{"compound": "FeLa3Sn", "space_group": "P4mm", "method": "N12", "DOS near EF (about ±0.2 eV) [states/eV per atom]": 0.567}
{"compound": "CuInPd2", "space_group": "P4/mmm", "system": "at the lattice parameters of Ag2CuIn", "method": "DFT (PBEsol)", "DOS near EF (about ±0.2 eV) [states/eV per atom]": 0.344}
{"compound": "AgAu2Y", "space_group": "P4/mmm", "system": "at the lattice parameters of YRhAu2", "method": "TM", "DOS near EF (about ±0.2 eV) [states/eV per atom]": 0.633, "mean Fermi velocity ⟨vF⟩ [10⁵ m/s]": 5.405}
{"compound": "B2Ga3NSb4", "space_group": "R3m", "method": "r2SCAN meta-GGA", "DOS near EF (about ±0.2 eV) [states/eV per atom]": 0.141}